First-principles data

| Compound | System | Method | Remark | Reaction energy per molecule relative to the uncoated surface and gas-phase molecules (negative = favorable) [eV] |
|---|---|---|---|---|
| pristine (111) facet of Ag | ordered monolayer of the thiol C11H24S (R-SH → RS* + ½ H2, R = undecyl), areal density 4.63 nm⁻², 1-molecule supercell | r2SCAN+rVV10 on rev-vdW-DF2 geometries | not checked against measurements; without the metal adatoms that real thiolates bind | -1.73 |